First-principles data

At the HSE06 hybrid DFT level, the complex formed by a scandium atom occupying a hafnium lattice site and an oxygen vacancy in monoclinic hafnium(IV) oxide (charge 0, spin 1/2, on the O site with 3 Hf at a mean 2.08 Å, about C1 symmetry, nucleus: Hf with 7 O at 2.05 to 2.25 Å, 3.38 Å from the atom with the most spin) (remark: hardly checked against measurements for such a metal; the orbital term is left out, and may be large; the isotropic part lacks core polarization) shows a principal ¹⁷⁷Hf hyperfine value (smallest in size) of 15.5 MHz, a principal ¹⁷⁷Hf hyperfine value (middle in size) of 16.1 MHz and a principal ¹⁷⁷Hf hyperfine value (largest in size) of 17.0 MHz.